Computed values

- the gas-phase ion-pair formation e⁻ + ReI5 → ReI4⁺ + I⁻ + e⁻: ωB97M-V//ωB97X-D3(BJ) (remark: not checked against measurements) thermochemical threshold energy at 0 K 5.91 eV
- Al on Hf's site in a stack of amorphous HfO2 between TiN(001) electrodes with 5.2 more O per nm², 5.6 Å from the electrode's outer plane at interface 1, in the amorphous HfO2, at a site bonded to 7 O, 8.6×10¹³ per cm²: LAK (remark: one site in one model) charge state at the electrode's Fermi level -1 e, number of Bader electrons that the electrode gains from the defect -0.37, Bader charge of the Al atom 2.60 e
- the reaction CH2CH* → C2H2* + H* on Si-terminated C49-TiSi2(021) (axes a < c < b): RPBE//rev-vdW-DF2 (remark: not checked against measurements) reaction energy (each species adsorbed separately) 0.23 eV
- wurtzite AlN with Mg and Zr substituting for 12.5% and 12.5% of all cations, respectively, and successively filling neighboring (0001) planes, relaxed lattice, Al36Mg6Zr6N48 simulation cell: r2SCAN+rVV10 mean Born effective charge of Mg (perpendicular to c) 1.95 e, mean Born effective charge of Mg (along c) 1.65 e, mean Born effective charge of Al (perpendicular to c) 2.55 e, mean Born effective charge of Al (along c) 2.83 e, mean Born effective charge of Zr (perpendicular to c) 3.98 e, mean Born effective charge of Zr (along c) 3.36 e
- ruthenium aluminide (Pm-3m), step edge parallel to [1-10] between (110) terraces, unreconstructed, monatomic height: LDA on rescaled PBEsol geometries (remark: the same calculation in r2SCAN+rVV10 missed its lab check; not converged with the slab's thickness or the k-mesh) step formation energy per length (extrapolated to an isolated step from terraces 6.0 to 14.9 Å wide) 25.7 meV/Å
- Ce-doped antipolar orthorhombic ZrO2 (Pbca, 12.5% cation substitution, dopants filling neighboring cation planes one after another, planes normal to the polar-phase b axis), relaxed lattice, Zr28Ce4O64 simulation cell: r2SCAN+rVV10 effective coordination number of Ce 6.8, mean bond length of Ce 2.274 Å, effective coordination number of Zr 6.8, mean bond length of Zr 2.154 Å, effective coordination number of O 3.4, mean bond length of O 2.163 Å
- InGaZnO4 in a low-density amorphous state at 5.53 g/cm³, In atom (bonded to 6 O at 2.04 to 2.59 Å), defect-free quenched configuration #4: r2SCAN with semicore states (remark: such values missed their lab check, which had only other elements; a learned potential made the glass) quadrupole coupling C_Q of ¹¹⁵In -419 MHz
- AlH3(N(CH3)3) adsorbed on Al/Ni-terminated NiAl(110) precovered with 3.2 CH2CHCH2 per nm², slab area 0.94 × 10⁻¹⁴ cm² per cell: optB88-vdW//rev-vdW-DF2 (remark: the same calculation in rev-vdW-DF2 missed its lab check on clean surfaces) adsorption energy (negative if bound) -1.44 eV, change in adsorption energy from the clean surface (positive if weaker) 0.39 eV
- interstitial C near the interface of SiO2 on the polar faces of 4H-SiC, 6.8 Å into the 4H-SiC from interface 1, the Si face, (0001), of 4H-SiC against SiO2, bonded to 1 C + 2 Si at charge +2, bonded to 1 C + 3 Si at charge -2: hybrid DFT (HSE06) (remark: one site in one model; this method missed its lab check) transition level above valence band of amorphous SiO2 (0/-1) 4.46 eV, transition level below conduction band of amorphous SiO2 (0/-1) 3.01 eV, transition level above valence band of 4H-SiC (-1/-2) 2.76 eV, transition level below conduction band of 4H-SiC (-1/-2) 0.38 eV, transition level above valence band of amorphous SiO2 (-1/-2) 4.83 eV, transition level below conduction band of amorphous SiO2 (-1/-2) 2.64 eV
- Si-O bond breaking by HF(aq) plus H3O⁺(aq) in SiO2 modeled as a SiF3-OSiF3 cluster, associative mechanism, 3 additional explicit waters, preformed etchant complex at 1 mol/L: PBE0-D3(BJ)/SMD//B3LYP-D4 (remark: this method missed its lab check) Gibbs energy of the product complex relative to the separated reactants (25 °C) 37.1 kJ/mol
- non-crystalline Ga-Zn oxide of metal composition Ga:Zn = 5:1, O atom (bonded to 3 Ga; to 4 Ga without the defect; 2.05 Å from the defect) at an O vacancy (charge +2; the missing O was bonded to 3 Ga; nearest metals Ga at 2.3 Å, Ga at 2.3 Å, Ga at 2.6 Å, Ga at 2.8 Å and Ga at 3.5 Å): DFT (r2SCAN) (remark: not checked against measurements; a learned potential made the glass; without the cell's charged background, about 0.2 eV higher per unit of positive charge; with the core hole its sign may differ) initial-state O 1s binding-energy shift (relative to its element's mean in the defect-free film) 0.21 eV, initial-state O 1s binding-energy shift (relative to the same atom without the defect) -0.06 eV
- gaseous Si(OH)(OMe)2, name: hydroxodimethoxosilicon: binary-encounter-Bethe (BEB) theory on Hartree-Fock orbitals with an ωB97M-V threshold (remark: not checked against measurements) electron-impact ionization rate coefficient (Maxwellian electrons, kT = 2 eV) 3.5e-16 m³/s, electron-impact ionization rate coefficient (Maxwellian electrons, kT = 3 eV) 2.2e-15 m³/s, electron-impact ionization rate coefficient (Maxwellian electrons, kT = 5 eV) 1.4e-14 m³/s, electron-impact ionization rate coefficient (Maxwellian electrons, kT = 10 eV) 7.6e-14 m³/s
- trisilylamine adsorbed on bare β-Ga2O3(010), molecular adsorbate, areal density 0.73 nm⁻²: RPBE-D3//r2SCAN+rVV10 (remark: not checked against measurements; the surface is metastable, as it has a lower form; at best metastable, as a reacted form is lower in r2SCAN+rVV10) adsorption energy (negative if bound) -1.41 eV
- molybdenum phosphide (P-6m2), Ru diffusing by the vacancy mechanism, occupying the Mo lattice site, associated with a missing Mo atom: DFT (r2SCAN) (remark: not checked against measurements; a structure wasn't relaxed in its final electronic state) solute-vacancy binding energy (positive if they attract) 0.19 eV
- amorphous WO3 with 4.1 OH per nm² (a model of tungsten's native oxide), reaction C3H9Si* + H2 → C3H10Si + H* at a full inhibitor layer of (dimethylamino)trimethylsilane (bound by SiMe3(NMe2) + H* → SiC3H9* + C2H7N; 2.7 per nm²), 1.46 nm² cell, gas at 10 Pa: transition-state theory on HSE06-D3(BJ)//r2SCAN+rVV10 (remark: r2SCAN+rVV10 missed its lab check on layers' densities and losses; a higher saddle may lie on the way; one patch of a glass that a learned potential made) Arrhenius activation energy of the reaction from the adsorbed state (250 °C) 2.32 eV, log10 of the rate constant of the reaction from the adsorbed state in s⁻¹ (250 °C) -11.3, log10 of the reverse rate constant in s⁻¹ (250 °C) 1.7, log10 of the reaction probability per collision (250 °C) -24.1
- amorphous Ta2O5 surface with an OH density of 4.7 nm⁻², bis(ethylcyclopentadienyl)ruthenium adsorbed on a full inhibitor layer of trimethoxy(propyl)silane (bound by Si(nPr)(OMe)3 + H* → SiC5H13O2* + CH4O; 1.6 per nm²), less one molecule per cell,, 1.27 nm² of surface per supercell: transition-state theory on r2SCAN+rVV10 (remark: not checked against measurements; one patch of a glass that a learned potential made; the slab has a lower form; with estimated vibrations) Arrhenius activation energy of molecular desorption (250 °C) 1.05 eV, log10 of the prefactor of molecular desorption in s⁻¹ (250 °C) 18.2, log10 of the rate constant of molecular desorption in s⁻¹ (150 °C) 5.7, log10 of the rate constant of molecular desorption in s⁻¹ (250 °C) 8.1, log10 of the rate constant of molecular desorption in s⁻¹ (350 °C) 9.7